Simulation summary

DFT (r2SCAN) run on S impurity at the Sigma 3 (111) symmetric tilt boundary about [1-10] in bcc Mo, most stable interstitial site, one solute atom per 0.69 nm² (remark: this method missed its lab check) finished: E_seg relative to a substitutional site in bulk Mo (negative if bound) = -2.29 eV